Calculated properties

bridged organosilica glass (SiCOH) with 25% CH2 and 75% O bridges (simulated as Si32C16O48H32), one He atom by rev-vdW-DF2 on r2SCAN+rVV10 geometries (remark: not checked against measurements; the glass is a bond-switching model) -> solution energy at the lowest site (from the free gas, negative if bound, median over 5 cells) -0.04 eV